First-principles data

According to Boltzmann equation in r²SCAN, rhombohedral CsLaS2 [R-3m] has a share of the lattice thermal conductivity that is tunnelling between modes at 300 K by the Boltzmann equation in r2SCAN of 1.98 %, a ratio of the best direction's lattice thermal conductivity to the worst's at 300 K by the Boltzmann equation in r2SCAN of 1.55, a lattice thermal conductivity in its worst direction at 300 K by the Boltzmann equation in r2SCAN of 2.04 W/(m K), a mean width of the phonons, as a share of their frequency, in r2SCAN at 300 K of 1.8 % and a mean lattice thermal conductivity in r2SCAN at 300 K of 2.79 W/(m K).
At the Boltzmann equation in r²SCAN level, c-boron phosphide shows a share of the lattice thermal conductivity that is tunnelling between modes at 300 K by the Boltzmann equation in r2SCAN of 0.11 %, a ratio of the best direction's lattice thermal conductivity to the worst's at 300 K by the Boltzmann equation in r2SCAN of 1.00, a lattice thermal conductivity in its worst direction at 300 K by the Boltzmann equation in r2SCAN of 470.26 W/(m K), a mean width of the phonons, as a share of their frequency, at 300 K by the Boltzmann equation in r2SCAN of 0.15 % and a mean lattice thermal conductivity in r2SCAN at 300 K of 470.26 W/(m K). In the lab, it shows a thermal conductivity of 4.6 W/(cm K) (zincblende).
At the Boltzmann equation in r²SCAN level, M'-lutetium tantalate [P2/c] shows a share of the lattice thermal conductivity that is tunnelling between modes at 300 K by the Boltzmann equation in r2SCAN of 7.00 %, a ratio of the best direction's lattice thermal conductivity to the worst's at 300 K by the Boltzmann equation in r2SCAN of 2.06, a lattice thermal conductivity in r2SCAN at 300 K in the worst direction of 2.98 W/(m K), a mean width of the phonons, as a share of their frequency, at 300 K by the Boltzmann equation in r2SCAN of 2.30 % and a mean lattice thermal conductivity at 300 K by the Boltzmann equation in r2SCAN of 4.82 W/(m K).
According to Boltzmann equation in r²SCAN+rVV10, orthorhombic GaAl4Sb5 [Imm2] has a share of the lattice thermal conductivity that is tunnelling between modes at 300 K by the Boltzmann equation in r2SCAN of 0.46 %, a ratio of the best direction's lattice thermal conductivity to the worst's at 300 K by the Boltzmann equation in r2SCAN of 1.28, a lattice thermal conductivity in its worst direction at 300 K by the Boltzmann equation in r2SCAN of 32.62 W/(m K), a mean width of the phonons, as a share of their frequency, in r2SCAN with dispersion forces at 300 K of 0.3 % and a mean lattice thermal conductivity at 300 K by the Boltzmann equation in r2SCAN of 37.02 W/(m K).
At the Boltzmann equation in r²SCAN level, ScAlO3 [P63cm] shows a share of the lattice thermal conductivity that is tunnelling between modes at 300 K by the Boltzmann equation in r2SCAN of 5.71 %, a ratio of the best direction's lattice thermal conductivity to the worst's at 300 K by the Boltzmann equation in r2SCAN of 1.05, a lattice thermal conductivity in its worst direction at 300 K by the Boltzmann equation in r2SCAN of 17.29 W/(m K), a mean width of the phonons, as a share of their frequency, at 300 K by the Boltzmann equation in r2SCAN of 1.29 % and a mean lattice thermal conductivity in r2SCAN at 300 K of 17.6 W/(m K).
At the Boltzmann equation in r²SCAN level, NaBC [P63/mmc] shows a share of the lattice thermal conductivity that is tunnelling between modes at 300 K by the Boltzmann equation in r2SCAN of 0.00 %, a ratio of the best direction's lattice thermal conductivity to the worst's at 300 K by the Boltzmann equation in r2SCAN of 4.32, a lattice thermal conductivity in its worst direction at 300 K by the Boltzmann equation in r2SCAN of 26.53 W/(m K), a mean width of the phonons, as a share of their frequency, in r2SCAN at 300 K of 0.6 % and a mean lattice thermal conductivity in r2SCAN at 300 K of 85.23 W/(m K).
At the Boltzmann equation in r²SCAN level, orthorhombic Hg2ZnS3 [Cmc2_1] shows a share of the lattice thermal conductivity that is tunnelling between modes at 300 K by the Boltzmann equation in r2SCAN of 15.14 %, a ratio of the best direction's lattice thermal conductivity to the worst's at 300 K by the Boltzmann equation in r2SCAN of 1.60, a lattice thermal conductivity in its worst direction at 300 K by the Boltzmann equation in r2SCAN of 0.63 W/(m K), a mean width of the phonons, as a share of their frequency, at 300 K by the Boltzmann equation in r2SCAN of 4.73 % and a mean lattice thermal conductivity in r2SCAN at 300 K of 0.77 W/(m K).
At the Boltzmann equation in r²SCAN level, cubic Cd3ZnS4 [P-43m] shows a share of the lattice thermal conductivity that is tunnelling between modes at 300 K by the Boltzmann equation in r2SCAN of 1.36 %, a ratio of the best direction's lattice thermal conductivity to the worst's at 300 K by the Boltzmann equation in r2SCAN of 1.00, a lattice thermal conductivity in its worst direction at 300 K by the Boltzmann equation in r2SCAN of 10.59 W/(m K), a mean width of the phonons, as a share of their frequency, in r2SCAN at 300 K of 0.8 % and a mean lattice thermal conductivity at 300 K by the Boltzmann equation in r2SCAN of 10.59 W/(m K).
At the Boltzmann equation in r²SCAN+D4 level, trigonal Ge2Te3 [P-31m] shows a share of the lattice thermal conductivity that is tunnelling between modes at 300 K by the Boltzmann equation in r2SCAN of 6.25 % and a mean width of the phonons, as a share of their frequency, in r2SCAN with dispersion forces at 300 K of 2.8 %.
At the Boltzmann equation in r²SCAN level, monoclinic LiZnBO3 [Cc] shows a share of the lattice thermal conductivity that is tunnelling between modes at 300 K by the Boltzmann equation in r2SCAN of 6.72 %, a ratio of the best direction's lattice thermal conductivity to the worst's at 300 K by the Boltzmann equation in r2SCAN of 1.64, a lattice thermal conductivity in its worst direction at 300 K by the Boltzmann equation in r2SCAN of 3.72 W/(m K), a mean width of the phonons, as a share of their frequency, at 300 K by the Boltzmann equation in r2SCAN of 4.11 %, a mean lattice thermal conductivity at 300 K by the Boltzmann equation in r2SCAN of 4.88 W/(m K) and a mean lattice thermal conductivity in r2SCAN at 300 K in grains of 20 nm of 2.05 W/(m K).
At the Boltzmann equation in r²SCAN+rVV10 level, Cd2Ge2As3P [C2] shows a share of the lattice thermal conductivity that is tunnelling between modes at 300 K by the Boltzmann equation in r2SCAN of 0.87 %, a ratio of the best direction's lattice thermal conductivity to the worst's at 300 K by the Boltzmann equation in r2SCAN of 1.07, a lattice thermal conductivity in its worst direction at 300 K by the Boltzmann equation in r2SCAN of 6.85 W/(m K), a mean width of the phonons, as a share of their frequency, at 300 K by the Boltzmann equation in r2SCAN of 1.20 % and a mean lattice thermal conductivity in r2SCAN with dispersion forces at 300 K of 7.16 W/(m K).
At the Boltzmann equation in r²SCAN level, rhodium sesquioxide(II) shows a share of the lattice thermal conductivity that is tunnelling between modes at 300 K by the Boltzmann equation in r2SCAN of 1.00 %, a ratio of the best direction's lattice thermal conductivity to the worst's at 300 K by the Boltzmann equation in r2SCAN of 1.18, a lattice thermal conductivity in its worst direction at 300 K by the Boltzmann equation in r2SCAN of 44.01 W/(m K), a mean width of the phonons, as a share of their frequency, at 300 K by the Boltzmann equation in r2SCAN of 0.40 %, a mean lattice thermal conductivity at 300 K by the Boltzmann equation in r2SCAN of 48.72 W/(m K) and a mean lattice thermal conductivity in r2SCAN at 300 K in grains of 20 nm of 9.45 W/(m K).
According to Boltzmann equation in r²SCAN, chalcopyrite magnesium silicon arsenide [I-42d] has a share of the lattice thermal conductivity that is tunnelling between modes at 300 K by the Boltzmann equation in r2SCAN of 0.59 %, a ratio of the best direction's lattice thermal conductivity to the worst's at 300 K by the Boltzmann equation in r2SCAN of 1.01, a lattice thermal conductivity in its worst direction at 300 K by the Boltzmann equation in r2SCAN of 21.06 W/(m K), a mean width of the phonons, as a share of their frequency, at 300 K by the Boltzmann equation in r2SCAN of 0.53 % and a mean lattice thermal conductivity in r2SCAN at 300 K of 21.2 W/(m K).
According to Boltzmann equation in r²SCAN+rVV10, BiScTe3 [R3m] has a share of the lattice thermal conductivity that is tunnelling between modes at 300 K by the Boltzmann equation in r2SCAN of 2.00 %, a ratio of the lattice thermal conductivity in r2SCAN with dispersion forces at 300 K in the best direction to that in the worst of 3.1, a lattice thermal conductivity in its worst direction at 300 K by the Boltzmann equation in r2SCAN of 0.98 W/(m K), a mean width of the phonons, as a share of their frequency, in r2SCAN with dispersion forces at 300 K of 1.8 % and a mean lattice thermal conductivity at 300 K by the Boltzmann equation in r2SCAN of 2.34 W/(m K).
At the Boltzmann equation in r²SCAN+rVV10 level, rhombohedral lead metasilicate [R-3] shows a share of the lattice thermal conductivity that is tunnelling between modes at 300 K by the Boltzmann equation in r2SCAN of 2.33 %, a mean width of the phonons, as a share of their frequency, at 300 K by the Boltzmann equation in r2SCAN of 1.10 % and a mean lattice thermal conductivity at 300 K by the Boltzmann equation in r2SCAN of 14.62 W/(m K).
According to Boltzmann equation in r²SCAN, CuPt-type InGaP2 has a share of the lattice thermal conductivity that is tunnelling between modes at 300 K by the Boltzmann equation in r2SCAN of 0.00 %, a ratio of the best direction's lattice thermal conductivity to the worst's at 300 K by the Boltzmann equation in r2SCAN of 1.08, a lattice thermal conductivity in its worst direction at 300 K by the Boltzmann equation in r2SCAN of 42.45 W/(m K), a mean width of the phonons, as a share of their frequency, at 300 K by the Boltzmann equation in r2SCAN of 0.50 % and a mean lattice thermal conductivity in r2SCAN at 300 K of 44.6 W/(m K).
According to Boltzmann equation in r²SCAN, orthorhombic magnesium tetraboride [Pnma] has a share of the lattice thermal conductivity that is tunnelling between modes at 300 K by the Boltzmann equation in r2SCAN of 4.00 %, a ratio of the best direction's lattice thermal conductivity to the worst's at 300 K by the Boltzmann equation in r2SCAN of 1.68, a lattice thermal conductivity in its worst direction at 300 K by the Boltzmann equation in r2SCAN of 10.03 W/(m K), a mean width of the phonons, as a share of their frequency, in r2SCAN at 300 K of 1.1 % and a mean lattice thermal conductivity at 300 K by the Boltzmann equation in r2SCAN of 12.98 W/(m K).
At the Boltzmann equation in r²SCAN level, Mg3ZnO4 [Pm-3m] shows a share of the lattice thermal conductivity that is tunnelling between modes at 300 K by the Boltzmann equation in r2SCAN of 2.71 %, a ratio of the best direction's lattice thermal conductivity to the worst's at 300 K by the Boltzmann equation in r2SCAN of 1.00, a lattice thermal conductivity in its worst direction at 300 K by the Boltzmann equation in r2SCAN of 22.95 W/(m K), a mean width of the phonons, as a share of their frequency, at 300 K by the Boltzmann equation in r2SCAN of 1.51 % and a mean lattice thermal conductivity at 300 K by the Boltzmann equation in r2SCAN of 22.95 W/(m K).
At the Boltzmann equation in r²SCAN+rVV10 level, orthorhombic Sr2Sn [Pnma] shows a share of the lattice thermal conductivity that is tunnelling between modes at 300 K by the Boltzmann equation in r2SCAN of 10.78 %, a ratio of the best direction's lattice thermal conductivity to the worst's at 300 K by the Boltzmann equation in r2SCAN of 1.07, a lattice thermal conductivity in its worst direction at 300 K by the Boltzmann equation in r2SCAN of 1.13 W/(m K), a mean width of the phonons, as a share of their frequency, at 300 K by the Boltzmann equation in r2SCAN of 1.94 % and a mean lattice thermal conductivity in r2SCAN with dispersion forces at 300 K of 1.17 W/(m K).
According to Boltzmann equation in r²SCAN+rVV10, Cd2Sn2AsP3 [C2] has a share of the lattice thermal conductivity that is tunnelling between modes at 300 K by the Boltzmann equation in r2SCAN of 0.43 %, a ratio of the best direction's lattice thermal conductivity to the worst's at 300 K by the Boltzmann equation in r2SCAN of 1.14, a lattice thermal conductivity in its worst direction at 300 K by the Boltzmann equation in r2SCAN of 11.18 W/(m K), a mean width of the phonons, as a share of their frequency, at 300 K by the Boltzmann equation in r2SCAN of 0.87 % and a mean lattice thermal conductivity at 300 K by the Boltzmann equation in r2SCAN of 11.94 W/(m K).
According to Boltzmann equation in r²SCAN, triclinic CuIn3Se5 [P1] has a share of the lattice thermal conductivity that is tunnelling between modes at 300 K by the Boltzmann equation in r2SCAN of 3.00 %, a ratio of the lattice thermal conductivity in r2SCAN at 300 K in the best direction to that in the worst of 1.3, a lattice thermal conductivity in r2SCAN at 300 K in the worst direction of 2.67 W/(m K), a mean width of the phonons, as a share of their frequency, in r2SCAN at 300 K of 2.2 % and a mean lattice thermal conductivity at 300 K by the Boltzmann equation in r2SCAN of 3.11 W/(m K).
According to Boltzmann equation in r²SCAN, trigonal SrCa2O3 [P-3m1] has a share of the lattice thermal conductivity that is tunnelling between modes at 300 K by the Boltzmann equation in r2SCAN of 2.77 %, a ratio of the best direction's lattice thermal conductivity to the worst's at 300 K by the Boltzmann equation in r2SCAN of 1.15, a lattice thermal conductivity in r2SCAN at 300 K in the worst direction of 8.28 W/(m K), a mean width of the phonons, as a share of their frequency, at 300 K by the Boltzmann equation in r2SCAN of 2.12 % and a mean lattice thermal conductivity at 300 K by the Boltzmann equation in r2SCAN of 9.10 W/(m K).
At the Boltzmann equation in r²SCAN level, trigonal La3Ga5SnO14 [P321] shows a share of the lattice thermal conductivity that is tunnelling between modes at 300 K by the Boltzmann equation in r2SCAN of 50.00 %, a ratio of the best direction's lattice thermal conductivity to the worst's at 300 K by the Boltzmann equation in r2SCAN of 1.48, a lattice thermal conductivity in its worst direction at 300 K by the Boltzmann equation in r2SCAN of 1.07 W/(m K), a mean width of the phonons, as a share of their frequency, in r2SCAN at 300 K of 5.2 % and a mean lattice thermal conductivity at 300 K by the Boltzmann equation in r2SCAN of 1.24 W/(m K).
According to Boltzmann equation in r²SCAN, AgMg2InSe4 [Cm] has a share of the lattice thermal conductivity that is tunnelling between modes at 300 K by the Boltzmann equation in r2SCAN of 8.13 %, a ratio of the best direction's lattice thermal conductivity to the worst's at 300 K by the Boltzmann equation in r2SCAN of 1.81, a lattice thermal conductivity in its worst direction at 300 K by the Boltzmann equation in r2SCAN of 0.94 W/(m K), a mean width of the phonons, as a share of their frequency, in r2SCAN at 300 K of 3.9 % and a mean lattice thermal conductivity at 300 K by the Boltzmann equation in r2SCAN of 1.27 W/(m K).
At the Boltzmann equation in r²SCAN level, pyrochlore holmium pyrogermanate shows a share of the lattice thermal conductivity that is tunnelling between modes at 300 K by the Boltzmann equation in r2SCAN of 10.00 %, a ratio of the best direction's lattice thermal conductivity to the worst's at 300 K by the Boltzmann equation in r2SCAN of 1.00, a lattice thermal conductivity in r2SCAN at 300 K in the worst direction of 5.75 W/(m K), a mean width of the phonons, as a share of their frequency, at 300 K by the Boltzmann equation in r2SCAN of 2.40 % and a mean lattice thermal conductivity at 300 K by the Boltzmann equation in r2SCAN of 5.75 W/(m K).
According to Boltzmann equation in r²SCAN, monoclinic sodium zinc orthosilicate [Pc] has a share of the lattice thermal conductivity that is tunnelling between modes at 300 K by the Boltzmann equation in r2SCAN of 6.72 %, a ratio of the best direction's lattice thermal conductivity to the worst's at 300 K by the Boltzmann equation in r2SCAN of 1.60, a lattice thermal conductivity in its worst direction at 300 K by the Boltzmann equation in r2SCAN of 4.21 W/(m K), a mean width of the phonons, as a share of their frequency, at 300 K by the Boltzmann equation in r2SCAN of 2.57 %, a mean lattice thermal conductivity at 300 K by the Boltzmann equation in r2SCAN of 5.36 W/(m K) and a mean lattice thermal conductivity in r2SCAN at 300 K in grains of 20 nm of 2.08 W/(m K).
At the Boltzmann equation in r²SCAN level, monoclinic Cu2Ga2Te3S [C2] shows a share of the lattice thermal conductivity that is tunnelling between modes at 300 K by the Boltzmann equation in r2SCAN of 0.92 %, a ratio of the best direction's lattice thermal conductivity to the worst's at 300 K by the Boltzmann equation in r2SCAN of 1.07, a lattice thermal conductivity in its worst direction at 300 K by the Boltzmann equation in r2SCAN of 7.02 W/(m K), a mean width of the phonons, as a share of their frequency, at 300 K by the Boltzmann equation in r2SCAN of 1.51 %, a mean lattice thermal conductivity at 300 K by the Boltzmann equation in r2SCAN of 7.19 W/(m K) and a mean lattice thermal conductivity in r2SCAN at 300 K in grains of 20 nm of 1.69 W/(m K).
According to Boltzmann equation in r²SCAN+rVV10, K3SbS4 [Cmc21] has a share of the lattice thermal conductivity that is tunnelling between modes at 300 K by the Boltzmann equation in r2SCAN of 42.59 %, a ratio of the best direction's lattice thermal conductivity to the worst's at 300 K by the Boltzmann equation in r2SCAN of 1.18, a lattice thermal conductivity in its worst direction at 300 K by the Boltzmann equation in r2SCAN of 0.40 W/(m K), a mean width of the phonons, as a share of their frequency, at 300 K by the Boltzmann equation in r2SCAN of 6.72 % and a mean lattice thermal conductivity in r2SCAN with dispersion forces at 300 K of 0.40 W/(m K).
According to Boltzmann equation in r²SCAN+rVV10, trigonal GeSiTe3 [P-31m] has a share of the lattice thermal conductivity that is tunnelling between modes at 300 K by the Boltzmann equation in r2SCAN of 5.00 % and a mean width of the phonons, as a share of their frequency, in r2SCAN with dispersion forces at 300 K of 1.9 %.
According to Boltzmann equation in r²SCAN, rhombohedral GaAlO3 [R32] has a share of the lattice thermal conductivity that is tunnelling between modes at 300 K by the Boltzmann equation in r2SCAN of 3.00 %, a ratio of the best direction's lattice thermal conductivity to the worst's at 300 K by the Boltzmann equation in r2SCAN of 1.10, a lattice thermal conductivity in its worst direction at 300 K by the Boltzmann equation in r2SCAN of 14.28 W/(m K), a mean width of the phonons, as a share of their frequency, at 300 K by the Boltzmann equation in r2SCAN of 1.30 % and a mean lattice thermal conductivity in r2SCAN at 300 K of 14.8 W/(m K).
According to Boltzmann equation in r²SCAN+rVV10, monoclinic Ba2W2N5 [C2/m] has a share of the lattice thermal conductivity that is tunnelling between modes at 300 K by the Boltzmann equation in r2SCAN of 9.18 % and a mean width of the phonons, as a share of their frequency, at 300 K by the Boltzmann equation in r2SCAN of 3.25 %.
At the Boltzmann equation in r²SCAN level, cubic CsVN2 [Fd-3m] shows a share of the lattice thermal conductivity that is tunnelling between modes at 300 K by the Boltzmann equation in r2SCAN of 15.00 %, a ratio of the best direction's lattice thermal conductivity to the worst's at 300 K by the Boltzmann equation in r2SCAN of 1.00, a lattice thermal conductivity in its worst direction at 300 K by the Boltzmann equation in r2SCAN of 8.24 W/(m K), a mean width of the phonons, as a share of their frequency, at 300 K by the Boltzmann equation in r2SCAN of 2.40 % and a mean lattice thermal conductivity in r2SCAN at 300 K of 8.2 W/(m K).